AlN(0001), with OH on three in four of the top Al atoms and H2O on the rest, band of the torsion of OH2 bonded to Al (mixed with the Al-O stretch of OH bonded to Al; bend of OH bonded to Al; one mode per cell), 1.0 nm² cell | r2SCAN+rVV10 (remark: not checked against measurements; the slab has an unscreened polarization field; noisy force constants) | surface-normal component of the infrared intensity per cell 4.6 km/mol
conversion of adsorbed C2H2 and adsorbed oxygen into adsorbed CHC and adsorbed OH on Ir(211) | harmonic transition-state theory on RPBE//rev-vdW-DF2 | log10 of the forward rate coefficient in s⁻¹ per surface site at 200 °C, for unit coverages of the reactants -6.7 | log10 of the forward rate coefficient in s⁻¹ per surface site at 300 °C, for unit coverages of the reactants -3.2 | log10 of the forward rate coefficient in s⁻¹ per surface site at 400 °C, for unit coverages of the reactants -0.7 | 300 °C reverse rate constant per site at unit coverages, log10(k/s⁻¹) -4.6